Computed values

[rVV10] CH4N2Se in #113, +3% biaxial strain in the (001) plane, other dimensions held (remark: doubtful): mh* (harmonic average over directions) = 2.222 m0
[HISS] CdNb8 in #139: calculated energy gap = 0.0 eV
[r2SCAN-L] Ni2GaS3 in Cm, Cm order (remark: doubtful: it includes the strain energy of another functional's geometry): energy relative to the Cc ordering = -33.59 meV per atom
[r2SCAN+D3(BJ)] C14H12O8S4 in #2, at 3 GPa (remark: doubtful): conduction-band effective mass = 3.69 m0
[DFT (LDA)] TlMoOF2 in #123 (remark: doubtful): magnetic moment = 0.0 Bohr magnetons per atom
[WC+SOC] Cd4SSe3 in #25: calculated energy gap = 0.4 eV
[MACE-MPA-0 (machine-learned potential)] Nb3ZrO6 in #148: elastic constant C44 = 57.02 GPa, Voigt-Reuss-Hill Poisson ratio ν_VRH = 0.326, longitudinal sound velocity vl (polycrystalline) = 5.975 km/s, shear sound speed (polycrystalline) = 3.033 km/s, θD from the mean sound velocity = 414.8 K
[DFT-PBEsol] MoNb2Si2 in #127: atomic volume = 15 A^3/atom
[PBEsol+DMFT] PtNb2S6 in P-1, C2/m order: max. long-lived d moment (PM state) = 0.219 μ_B, highest instantaneous on-site magnetic moment of the d electrons = 1.680 μ_B, ratio of the quasiparticle effective mass to the band mass = 1.139
[DFT (LDA)] SnAg2Mg in #123: formation energy from the elements = -0.1 eV atom⁻¹
[QSGW] AlLaP2O6 in #166 (remark: doubtful: the k-points may have missed a band edge, or a crossing of bands): calculated smallest valence-to-conduction band gap at the same k-point = 6.310 eV
[DFT (r2SCAN)] CrW4NbTiTa in #8: cell parameter a = 7.792 Å, length of lattice vector b = 4.492 Å, lattice parameter c = 7.692 Å, calculated density = 14.53 g/cc, average nearest-neighbor distance = 2.641 Å